Calculated properties

Within DFT (r2SCAN), lakargiite (calcium zirconium trioxide) is found to have an optical dielectric constant of 4.26, a lowest Γ-point optical vibrational wavenumber of 91 cm⁻¹ and a maximum phonon frequency ω_max at Γ (with NAC) of 770 cm⁻¹. Within HSE06, on the structure from r2SCAN+U, V₃MoO₆ (space group R3) is found to have an optical dielectric constant of 6.54. Within DFT (r2SCAN), CuGa2AsS2 (space group I-4m2) is found to have an optical dielectric constant of 9.41, a lowest Γ-point optical vibrational wavenumber of 74 cm⁻¹, a maximum phonon frequency ω_max at Γ (with NAC) of 349 cm⁻¹ and a mean polar phonon frequency of 254 cm⁻¹. Within DFT (r2SCAN), triclinic CaGe₂O₅ is found to have an optical dielectric constant of 3.54, a lowest Γ-point optical vibrational wavenumber of 102 cm⁻¹, a maximum phonon frequency ω_max at Γ (with NAC) of 875 cm⁻¹ and a mean polar phonon frequency of 252 cm⁻¹. Within r2SCANh, double perovskite Ca₂ScTaO₆ is found to have an optical dielectric constant of 4.09, a lowest Γ-point optical vibrational wavenumber of 96 cm⁻¹ and a maximum phonon frequency ω_max at Γ (with NAC) of 826 cm⁻¹. Within r2SCAN+U, shcherbinaite (divanadium pentoxide) is found to have an optical dielectric constant of 4.93, a lowest Γ-point optical vibrational wavenumber of 66 cm⁻¹, a maximum phonon frequency ω_max at Γ (with NAC) of 1110 cm⁻¹, a greatest of the three principal refractive indices of 2.41 and a mean polar phonon frequency of 268 cm⁻¹. As measured, V2O5 (Pmmn) has an electronic permittivity of 4. Cu₂ZnSiTeSe₃ (space group P1) was studied in r2SCANh, where its optical dielectric constant equals 7.92, its lowest Γ-point optical vibrational wavenumber equals 59 cm⁻¹ and its maximum phonon frequency ω_max at Γ (with NAC) equals 407 cm⁻¹. Within DFT (r2SCAN), Mg₂SeS (space group P4̄m2) is found to have an optical dielectric constant of 4.01. Within r2SCANh, Y3AlO6 (space group Cmc21) is found to have an optical dielectric constant of 3.55, a lowest Γ-point optical vibrational wavenumber of 102 cm⁻¹ and a maximum phonon frequency ω_max at Γ (with NAC) of 810 cm⁻¹. Within hybrid DFT (HSE06), Na2ZnSi3O8 (space group P21) is found to have an optical dielectric constant of 2.38, a lowest Γ-point optical vibrational wavenumber of 76 cm⁻¹ and a maximum phonon frequency ω_max at Γ (with NAC) of 1176 cm⁻¹. indium thioiodide (space group P2₁/c) was studied in hybrid DFT (HSE06), where its optical dielectric constant equals 3.90, its lowest Γ-point optical vibrational wavenumber equals 22 cm⁻¹ and its maximum phonon frequency ω_max at Γ (with NAC) equals 338 cm⁻¹. Within DFT (r2SCAN), InAlTe3 (space group Cc) is found to have an optical dielectric constant of 7.98, a lowest Γ-point optical vibrational wavenumber of 38 cm⁻¹ and a maximum phonon frequency ω_max at Γ (with NAC) of 358 cm⁻¹. cadmium hydroxide chloride (space group P3̄m1) was studied in DFT (r2SCAN), where its optical dielectric constant equals 3.31. LuBiO3 (space group R3c) was studied in r2SCANh, where its optical dielectric constant equals 4.63, its lowest Γ-point optical vibrational wavenumber equals 73 cm⁻¹ and its maximum phonon frequency ω_max at Γ (with NAC) equals 648 cm⁻¹. Within HSE06, on the structure from r2SCAN+U, MgNiGe₂O₆ (space group R3) is found to have an optical dielectric constant of 3.68. Ba(SCN)Cl (space group P2₁/m) was studied in r2SCANh, where its optical dielectric constant equals 3.16, its lowest Γ-point optical vibrational wavenumber equals 61 cm⁻¹ and its maximum phonon frequency ω_max at Γ (with NAC) equals 2184 cm⁻¹. ScAlCO (space group P6₃mc) was studied in DFT (r2SCAN), where its optical dielectric constant equals 7.02, its lowest Γ-point optical vibrational wavenumber equals 128 cm⁻¹ and its maximum phonon frequency ω_max at Γ (with NAC) equals 829 cm⁻¹. Within HSEsol, Zn₂PN₃ (space group Cmc2₁) is found to have an optical dielectric constant of 4.77, a lowest Γ-point optical vibrational wavenumber of 136 cm⁻¹ and a maximum phonon frequency ω_max at Γ (with NAC) of 1136 cm⁻¹. Within HSE06, on the structure from r2SCAN+U, Sr2CuTeO6 (space group I4/m) is found to have an optical dielectric constant of 3.92. Within DFT (r2SCAN), Cu₂BeSiTe₄ (space group I4̄2m) is found to have an optical dielectric constant of 10.71. Within DFT (r2SCAN), Sc₂GeO₅ (space group C2/c) is found to have an optical dielectric constant of 3.77, a lowest Γ-point optical vibrational wavenumber of 67 cm⁻¹ and a maximum phonon frequency ω_max at Γ (with NAC) of 870 cm⁻¹. Within DFT (r2SCAN), AcAlO₃ (space group Pm3̄m) is found to have an optical dielectric constant of 4.14, a lowest Γ-point optical vibrational wavenumber of 179 cm⁻¹, a maximum phonon frequency ω_max at Γ (with NAC) of 682 cm⁻¹ and a mean polar phonon frequency of 204 cm⁻¹. Within HSE06, on the structure from r2SCAN, Gd₃AsO₇ (space group Pnma) is found to have an optical dielectric constant of 4.02. stannite-type Cu₂CdSiTe₄ was studied in r2SCANh, where its optical dielectric constant equals 9.33, its lowest Γ-point optical vibrational wavenumber equals 46 cm⁻¹ and its maximum phonon frequency ω_max at Γ (with NAC) equals 370 cm⁻¹.